{"compound": "Fe1 Ho6 Sb2", "space_group": "P-62m, hexagonal", "method": "r²SCAN+rVV10", "spectral reflectance R(λ) at 450 nm [%]": 36, "spectral reflectance R(λ) at 550 nm [%]": 40, "spectral reflectance R(λ) at 633 nm [%]": 44, "spectral reflectance R(λ) at 650 nm [%]": 44}
{"compound": "Ag1 Au3 Ba2 Ge4", "space_group": "P-4m2, tetragonal", "method": "r2SCAN", "spectral reflectance R(λ) at 450 nm [%]": 44, "spectral reflectance R(λ) at 550 nm [%]": 47, "spectral reflectance R(λ) at 633 nm [%]": 53, "spectral reflectance R(λ) at 650 nm [%]": 54}
{"compound": "Al1 Hf1 Pt1 Rh1", "space_group": "I-4m2, tetragonal", "method": "r2SCAN", "spectral reflectance R(λ) at 450 nm [%]": 52, "spectral reflectance R(λ) at 550 nm [%]": 56, "spectral reflectance R(λ) at 633 nm [%]": 53, "spectral reflectance R(λ) at 650 nm [%]": 53}
{"compound": "Mn3C2", "space_group": "R-3c", "method": "r2SCAN", "spectral reflectance R(λ) at 450 nm [%]": 51, "spectral reflectance R(λ) at 550 nm [%]": 53, "spectral reflectance R(λ) at 633 nm [%]": 53, "spectral reflectance R(λ) at 650 nm [%]": 53}
{"compound": "BiSbTe", "space_group": "Pnma", "method": "r²SCAN+rVV10", "spectral reflectance R(λ) at 450 nm [%]": 57, "spectral reflectance R(λ) at 550 nm [%]": 55, "spectral reflectance R(λ) at 633 nm [%]": 57, "spectral reflectance R(λ) at 650 nm [%]": 57}
{"compound": "Ga2 Rh1 Y1", "space_group": "Cmcm, orthorhombic", "method": "r2SCAN", "spectral reflectance R(λ) at 450 nm [%]": 47, "spectral reflectance R(λ) at 550 nm [%]": 50, "spectral reflectance R(λ) at 633 nm [%]": 56, "spectral reflectance R(λ) at 650 nm [%]": 55}
{"compound": "BaLaMg2In2", "space_group": "P-3m1", "method": "r2SCAN", "spectral reflectance R(λ) at 450 nm [%]": 55, "spectral reflectance R(λ) at 550 nm [%]": 54, "spectral reflectance R(λ) at 633 nm [%]": 54, "spectral reflectance R(λ) at 650 nm [%]": 53}
{"compound": "Cu1 Ni4 Si1", "space_group": "C2/m, monoclinic", "method": "r2SCAN", "spectral reflectance R(λ) at 450 nm [%]": 51, "spectral reflectance R(λ) at 550 nm [%]": 56, "spectral reflectance R(λ) at 633 nm [%]": 63, "spectral reflectance R(λ) at 650 nm [%]": 64}
{"compound": "Ba1 Cu1 Ni1 P2", "space_group": "I-4m2, tetragonal", "method": "r2SCAN", "spectral reflectance R(λ) at 450 nm [%]": 26, "spectral reflectance R(λ) at 550 nm [%]": 29, "spectral reflectance R(λ) at 633 nm [%]": 29, "spectral reflectance R(λ) at 650 nm [%]": 32}
{"compound": "Hf2 In3 Zr1", "space_group": "Cmmm, orthorhombic", "method": "r2SCAN", "spectral reflectance R(λ) at 450 nm [%]": 45, "spectral reflectance R(λ) at 550 nm [%]": 47, "spectral reflectance R(λ) at 633 nm [%]": 49, "spectral reflectance R(λ) at 650 nm [%]": 49}
{"compound": "HfTaCN", "space_group": "R3m", "method": "r2SCAN", "spectral reflectance R(λ) at 450 nm [%]": 44, "spectral reflectance R(λ) at 550 nm [%]": 75, "spectral reflectance R(λ) at 633 nm [%]": 79, "spectral reflectance R(λ) at 650 nm [%]": 80}
{"compound": "Mo1 Ni5", "space_group": "P-62m, hexagonal", "method": "r2SCAN", "spectral reflectance R(λ) at 450 nm [%]": 69, "spectral reflectance R(λ) at 550 nm [%]": 64, "spectral reflectance R(λ) at 633 nm [%]": 60, "spectral reflectance R(λ) at 650 nm [%]": 60}
{"compound": "LaPtTl", "space_group": "P-62m", "method": "r2SCAN", "spectral reflectance R(λ) at 450 nm [%]": 44, "spectral reflectance R(λ) at 550 nm [%]": 50, "spectral reflectance R(λ) at 633 nm [%]": 59, "spectral reflectance R(λ) at 650 nm [%]": 61}
{"compound": "In3 Mg4 Pd2", "space_group": "C2/m, monoclinic", "method": "r2SCAN", "spectral reflectance R(λ) at 450 nm [%]": 65, "spectral reflectance R(λ) at 550 nm [%]": 65, "spectral reflectance R(λ) at 633 nm [%]": 68, "spectral reflectance R(λ) at 650 nm [%]": 68}
{"compound": "SrScRuO6", "space_group": "P312", "method": "r2SCAN", "spectral reflectance R(λ) at 450 nm [%]": 35, "spectral reflectance R(λ) at 550 nm [%]": 34, "spectral reflectance R(λ) at 633 nm [%]": 34, "spectral reflectance R(λ) at 650 nm [%]": 34}
{"compound": "Ni1 Pt1 Sc1 Y1", "space_group": "F-43m, cubic", "method": "r2SCAN", "spectral reflectance R(λ) at 450 nm [%]": 31, "spectral reflectance R(λ) at 550 nm [%]": 45, "spectral reflectance R(λ) at 633 nm [%]": 51, "spectral reflectance R(λ) at 650 nm [%]": 52}
{"compound": "CaLaIn2", "space_group": "I4/mmm", "method": "r2SCAN", "spectral reflectance R(λ) at 450 nm [%]": 51, "spectral reflectance R(λ) at 550 nm [%]": 54, "spectral reflectance R(λ) at 633 nm [%]": 57, "spectral reflectance R(λ) at 650 nm [%]": 57}
{"compound": "Bi1 Nb1 O6 Sc1", "space_group": "P4_2nm, tetragonal", "method": "r2SCAN", "spectral reflectance R(λ) at 450 nm [%]": 18, "spectral reflectance R(λ) at 550 nm [%]": 20, "spectral reflectance R(λ) at 633 nm [%]": 23, "spectral reflectance R(λ) at 650 nm [%]": 22}
{"compound": "Ag3 Ba2 Bi4 Zn1", "space_group": "P-4m2, tetragonal", "method": "r²SCAN+rVV10", "spectral reflectance R(λ) at 450 nm [%]": 52, "spectral reflectance R(λ) at 550 nm [%]": 50, "spectral reflectance R(λ) at 633 nm [%]": 46, "spectral reflectance R(λ) at 650 nm [%]": 45}
{"compound": "Cr1 Mn1 Ti1 V1", "space_group": "P4mm, tetragonal", "method": "r2SCAN", "spectral reflectance R(λ) at 450 nm [%]": 50, "spectral reflectance R(λ) at 550 nm [%]": 46, "spectral reflectance R(λ) at 633 nm [%]": 45, "spectral reflectance R(λ) at 650 nm [%]": 46}
{"compound": "Pd1 Zn4 Zr5", "space_group": "P4/mmm, tetragonal", "method": "r2SCAN", "spectral reflectance R(λ) at 450 nm [%]": 51, "spectral reflectance R(λ) at 550 nm [%]": 57, "spectral reflectance R(λ) at 633 nm [%]": 56, "spectral reflectance R(λ) at 650 nm [%]": 55}
{"compound": "Ag1 Rh2 Sc6", "space_group": "Immm, orthorhombic", "method": "r2SCAN", "spectral reflectance R(λ) at 450 nm [%]": 47, "spectral reflectance R(λ) at 550 nm [%]": 53, "spectral reflectance R(λ) at 633 nm [%]": 55, "spectral reflectance R(λ) at 650 nm [%]": 56}
{"compound": "Ga3 Ni2 Y1", "space_group": "P6/mmm, hexagonal", "method": "r2SCAN", "spectral reflectance R(λ) at 450 nm [%]": 43, "spectral reflectance R(λ) at 550 nm [%]": 46, "spectral reflectance R(λ) at 633 nm [%]": 52, "spectral reflectance R(λ) at 650 nm [%]": 52}
{"compound": "Cu1 Rb1 S1 Se2 Ti1", "space_group": "Cmcm, orthorhombic", "method": "r2SCAN", "spectral reflectance R(λ) at 450 nm [%]": 25, "spectral reflectance R(λ) at 550 nm [%]": 30, "spectral reflectance R(λ) at 633 nm [%]": 39, "spectral reflectance R(λ) at 650 nm [%]": 41}
{"compound": "Au2 Pd3 Sn2", "space_group": "C2/m, monoclinic", "method": "r2SCAN", "spectral reflectance R(λ) at 450 nm [%]": 55, "spectral reflectance R(λ) at 550 nm [%]": 54, "spectral reflectance R(λ) at 633 nm [%]": 60, "spectral reflectance R(λ) at 650 nm [%]": 62}
{"compound": "As1 La8 Sb3 Te4", "space_group": "R-3m, rhombohedral", "method": "r²SCAN+rVV10", "spectral reflectance R(λ) at 450 nm [%]": 32, "spectral reflectance R(λ) at 550 nm [%]": 30, "spectral reflectance R(λ) at 633 nm [%]": 27, "spectral reflectance R(λ) at 650 nm [%]": 27}
{"compound": "Cu2 Ga1 Sc2", "space_group": "P4/mbm, tetragonal", "method": "r2SCAN", "spectral reflectance R(λ) at 450 nm [%]": 51, "spectral reflectance R(λ) at 550 nm [%]": 49, "spectral reflectance R(λ) at 633 nm [%]": 55, "spectral reflectance R(λ) at 650 nm [%]": 56}
{"compound": "Mg1 Sc1 Y4", "space_group": "P4/mmm, tetragonal", "method": "r2SCAN", "spectral reflectance R(λ) at 450 nm [%]": 54, "spectral reflectance R(λ) at 550 nm [%]": 49, "spectral reflectance R(λ) at 633 nm [%]": 51, "spectral reflectance R(λ) at 650 nm [%]": 50}
{"compound": "HfRh6Sb", "space_group": "P4/mmm", "method": "r2SCAN", "spectral reflectance R(λ) at 450 nm [%]": 59, "spectral reflectance R(λ) at 550 nm [%]": 65, "spectral reflectance R(λ) at 633 nm [%]": 64, "spectral reflectance R(λ) at 650 nm [%]": 64}
{"compound": "In3 Pd4 Sr2 Zn1", "space_group": "P-4m2, tetragonal", "method": "r2SCAN", "spectral reflectance R(λ) at 450 nm [%]": 47, "spectral reflectance R(λ) at 550 nm [%]": 70, "spectral reflectance R(λ) at 633 nm [%]": 71, "spectral reflectance R(λ) at 650 nm [%]": 71}
{"compound": "Ca5 Cu1 Mg1", "space_group": "P4/mmm, tetragonal", "method": "r2SCAN", "spectral reflectance R(λ) at 450 nm [%]": 61, "spectral reflectance R(λ) at 550 nm [%]": 75, "spectral reflectance R(λ) at 633 nm [%]": 76, "spectral reflectance R(λ) at 650 nm [%]": 76}
{"compound": "FeRh5Pd2", "space_group": "I4/mmm", "method": "r2SCAN", "spectral reflectance R(λ) at 450 nm [%]": 75, "spectral reflectance R(λ) at 550 nm [%]": 76, "spectral reflectance R(λ) at 633 nm [%]": 78, "spectral reflectance R(λ) at 650 nm [%]": 78}